First-principles data

SiFI2 on Si-terminated Mo3Si(110) / rev-vdW-DF2 / net Bader charge on the adsorbate: -0.34 e / work function change on adsorption (one adsorbate per 1.35 nm²): 0.18 eV / highest harmonic wavenumber of the adsorbate: 811 cm-1
SiCl2F2* on the Si-terminated RhSi(011) surface (MnP structure type, axes b < a < c) / rev-vdW-DF2 (remark: this method missed its lab check on binding energies) / harmonic free energy of adsorption at 10 Pa (200 °C): 0.83 eV / harmonic free energy of adsorption at 10 Pa (300 °C): 1.06 eV / harmonic free energy of adsorption at 10 Pa (400 °C): 1.30 eV